Q: What does HSEsol+SOC give for a (10-11) surface slab of LaZn2As2 (thickness ≈ 10 Å, indices referred to the ordered cell, Li substituted for the outermost Zn)?
A: The calculated E_g is 0.0 eV.

Task: estimate the PBEsol+D3(BJ) result for Ga2AlTe3 (C2/m).
Answer: calculated E_g 1.2 eV

Q: What does optPBE-vdW give for Ti6V6CrCu2 (Fmmm)?
A: The calculated E_g is 0.0 eV.

Task: estimate the mBEEF result for Pt8Sn (I4/mmm).
Answer: calculated E_g 0.0 eV

Task: estimate the GW (G0W0@r²SCAN) result for Pb4MgTe2SSe2 (I4mm, no. 107).
Answer: calculated E_g 0.9 eV

Task: estimate the DFT (PBEsol) result for the Ga6P2As3Sb(010) surface (Cm, no. 8) (6.0 Å slab).
Answer: calculated E_g 0.6 eV

Task: estimate the HSE06 hybrid DFT result for Cd2SnSe3S (P1, no. 1).
Answer: calculated E_g 1.8 eV

Q: What does HISS give for Ge5Si3C2 (Imm2)?
A: The calculated E_g is 0.0 eV.

Task: estimate the HSE06 hybrid DFT result for L21 NbCo2Al.
Answer: calculated E_g 0.0 eV

Task: estimate the r2SCAN meta-GGA result for the (110) surface of ScIrCoSn (F-43m) (4.4 Å film).
Answer: calculated E_g 0.0 eV

Q: What does vdW-DF2 give for ordered Ba2NBr0.5I0.5 (C2/m, no. 12)?
A: The calculated E_g is 1.3 eV.

Task: estimate the HSE06 hybrid DFT result for the ordered Cd0.8Hg0.2S0.8Te0.2(100) surface (Imm2, no. 44) (6.4 Å slab).
Answer: calculated E_g 1.6 eV

Q: What does HSEsol give for the (100) surface of TiNi3Al4 (I4/mmm) (7.7 Å film)?
A: The calculated E_g is 0.0 eV.

Task: estimate the r2SCAN meta-GGA result for a (101) surface slab of LaOBr (approximately 14 Å thick, with Bi on the outermost La sites).
Answer: calculated E_g 2.8 eV

Task: estimate the rVV10 result for SbSe2 (C2/m, no. 12).
Answer: calculated E_g 0.5 eV

Q: What does HSEsol give for Mg2CoAs2O8 (P-1, no. 2)?
A: The calculated E_g is 3.9 eV.

Q: What does r2SCAN meta-GGA give for Ti2Sn (Pnma)?
A: The calculated E_g is 0.0 eV.

Q: What does DFT (PBEsol) give for the GaSb(001) surface (P42/mnm, no. 136) (6.5 Å slab)?
A: The calculated E_g is 0.0 eV.
Experiment gives bulk GaSb (F-43m) a band gap of 0.73 eV (298 K).

Task: estimate the HSE06 hybrid DFT result for a (101) film of Co2PtNi2Al5 (about 8 Å thick (on the ordered crystal's own axes), with Si for the outermost Al).
Answer: calculated E_g 0.0 eV

Q: What does HSE06 hybrid DFT give for the NbZnGa(100) surface (P4/nmm, no. 129) (7.3 Å slab)?
A: The calculated E_g is 0.0 eV.

Task: estimate the HISS result for a (0001) surface slab of Sc2Ni6Si (thickness ≈ 11 Å, indices referred to the ordered cell, Pt substituted for the outermost Ni).
Answer: calculated E_g 0.0 eV

Task: estimate the HSE06+D3(BJ) result for a 2D form of Bi5SbS3Te6 (Cm, no. 8) (layer count 2).
Answer: calculated E_g 0.7 eV

Task: estimate the GW (G0W0@r²SCAN) result for a 2D form of GeBiSbTe4 (Pm, no. 6) (1 layer thick).
Answer: calculated E_g 0.8 eV
As measured, bulk GeBiSbTe4 (trigonal, R-3m) has a band gap of 0.2 eV.

Q: What does HISS give for a (100) surface slab of CaAgCuSi2 (approximately 8 Å thick, with Pd on the outermost Ag sites)?
A: The calculated E_g is 0.0 eV.

Task: estimate the r2SCAN meta-GGA result for TiAg2Cu3Al4 (Cm).
Answer: calculated E_g 0.0 eV

Q: What does DFT (PBEsol) give for the KLi2AcBi2(11-20) surface (P-3m1, no. 164) (7.3 Å slab)?
A: The calculated E_g is 0.4 eV.

Q: What does HSE06 hybrid DFT give for La4In3 (R-3, no. 148)?
A: The calculated E_g is 0.0 eV.

Task: estimate the DFT (PBEsol) result for TbInS2 (C2/m, no. 12).
Answer: calculated E_g 0.0 eV

Task: estimate the HSE06 hybrid DFT result for a 2D form of PtNb2Te6 (C2/m, no. 12) (1 layer thick).
Answer: calculated E_g 0.0 eV

Q: What does HSE06 hybrid DFT give for the TiCoAgAl(110) surface (P4mm, no. 99) (4.0 Å slab)?
A: The calculated E_g is 0.0 eV.

Q: What does HSE06 hybrid DFT give for the Ir(0001) surface (P63/mmc, no. 194) (4.4 Å slab)?
A: The calculated E_g is 0.0 eV.
As measured, bulk Ir (phase not stated) has a band gap of 0 eV (metallic, no gap).

Q: What does DFT (PBEsol) give for a (110) surface slab of Au5CuBi4 (with a thickness of about 12 Å)?
A: The calculated E_g is 0.0 eV.